DFT results

[rev-vdW-DF2] reaction Pt(CH3)3(Cp)* → Pt(CH3)3* + (Cp)* on Si-terminated PtSi(011) (axes b < a < c) precovered with 15.8 Si per nm², A = 1.58 nm² (remark: the search may have missed a lower arrangement of the layer; DFT didn't follow the whole path): dTS(Pt-C), breaking bond = 2.27 Å, magnitude of the imaginary vibrational wavenumber at the saddle point, slab kept rigid = 50 cm⁻¹, net QTAIM charge on the adsorbate in the transition state = -0.13 e, zero-point energy correction to the forward activation energy = -0.01 eV